Computed values

Pb2SbF (P4/mmm)
functional: DFT (PBEsol)
compression modulus: 49 GPa

C15 TaV2 (Fd-3m)
functional: r2SCAN meta-GGA
compression modulus: 208 GPa
expt.: bulk modulus = 200 GPa (C15, at low temperatures)